First-principles data

Q: What does PBEsol give for K6OPo2 (space group P-3m1)?
A: The hole mass (harmonic mean over directions) is 0.720 m_e, the shear modulus (Hill average) is 10.13 GPa, the Young's modulus (Hill average) is 25.17 GPa, the elastic constant C11 is 31.44 GPa and the elastic constant C12 is 8.35 GPa.